DFT results

- amorphous SiO2 with 4.1 Si-CH3 per nm², C atom (in C5H2F6O2; bonded to H and 2 C) of reacted hexafluoroacetylacetone (enol) (turned into C6H5F6O2 (with CH3 from the slab, on Si)), coverage 0.69 per nm²: HSE06 ΔSCF on r2SCAN+rVV10 geometries (remark: its lab check passed, but had no case like this; one small patch, and a learned potential made the glass; other products may be lower) C 1s core-level binding energy (CLBE, from the surface's pre-adsorption vacuum level, aligned to one measured peak) 289.98 eV
- hydroxylated monoclinic HfO2(-111), with 2.3 terminal OH and 2.3 bridging OH per nm², C atom (bonded to 3 H and O) of intact adsorbed Hf(MeCp)2Me(OMe), coverage 0.76 per nm²: r2SCAN ΔSCF on r2SCAN+rVV10 geometries (remark: its lab check passed, but had no case like this) C 1s core-level binding energy (CLBE, from the surface's pre-adsorption vacuum level, aligned to one measured peak) 291.15 eV
- Ru(0001)-(2×2) with 0.25 ML of O in hcp sites, C atom (bonded to O and Ru of the surface) of reacted CF (split into CO (with O from the slab, on Ru) and F (on Ru)), coverage 0.99 per nm²: RPBE ΔSCF on r2SCAN+rVV10 geometries (remark: its lab check passed, but had no case like this; other products may be lower) C 1s XPS peak position on a Fermi-referenced binding-energy scale calibrated with one measured line 285.44 eV
- amorphous Al<sub>2</sub>O<sub>3</sub> surface at a coverage of 7.2 OH per nm², C atom (bonded to 3 H and F) of intact adsorbed CH3F, coverage 0.90 per nm²: PBEsol ΔSCF on r2SCAN+rVV10 geometries (remark: its lab check passed, but had no case like this; one small patch, and a learned potential made the glass; the surface is metastable, as it has a lower form; less sure, as electrons probably drifted into a level that the hole pulls down) C 1s core-level binding energy (CLBE, from the surface's pre-adsorption vacuum level, aligned to one measured peak) 293.03 eV